Simulation summary

formula & system & theory & remark & result \\
\hline
hydroxylated m-ZrO$_{2}$(-111) with 4.5 × 10¹⁴ bridging OH/cm² & reaction O-H* + HfCp(NMe2)3 → O-Hf(C5H5)(NMe2)2* + HNMe2 (HfCp(NMe2)3 = (cyclopentadienyl)tris(dimethylamido)hafnium), cell footprint 1.33 nm², gas pressure set to 10 Pa & transition-state theory on optB88-vdW//r2SCAN+rVV10 & r2SCAN+rVV10 missed its lab check on sticking probabilities; a lower, reacted state exists & log10 of the back-reaction rate constant in s⁻¹ at 250 °C -11.4; log10 of the reactive uptake coefficient at 250 °C 0.0 \\
clean Ru(0001) surface & reaction RuO4 → RuO3* + O* at a full inhibitor layer of 3-hexyne (bound by hexyne → C6H9* + ½ H2; 3.2 per nm²), less one molecule per cell,, cell footprint 1.57 nm², gas pressure set to 10 Pa & transition-state theory on rev-vdW-DF2//r2SCAN+rVV10 & not checked against measurements; from a constrained structure, not a true saddle; other bonds change too; with estimated vibrations & log10 of the back-reaction rate constant in s⁻¹ at 250 °C -1.9 \\